Calculated properties

Within DFT-r2SCAN, an O atom (bonded to 3 In and 1 Zn; 3.03 Å from the defect) at an O vacancy (charge 0; the missing O was bonded to 2 In and 2 Zn; nearest metals In at 1.7 Å, In at 2.0 Å, Zn at 2.1 Å, Zn at 2.5 Å and In at 3.6 Å) in amorphous In-Zn oxide (In:Zn = 1:1) (remark: not checked against measurements; a learned potential made the glass; with the core hole its sign may differ) is found to have an O 1s BE shift (initial state only) vs. mean O BE of the defect-free film of 0.24 eV and an initial-state O 1s core-level shift (CLS) from the same atom's binding energy in the pristine structure of -0.10 eV.

the gas-phase oxidative addition TaHCp2 + NH3 → TaH2(NH2)Cp2 was studied in PBE0-D3(BJ)//ωB97X-D3(BJ) (remark: the same calculation in ωB97M-V missed its lab check on activation energies; strong spin-orbit coupling is left out), where its singlet TS enthalpy relative to isolated reactants (T = 298 K) equals 23.3 kJ/mol.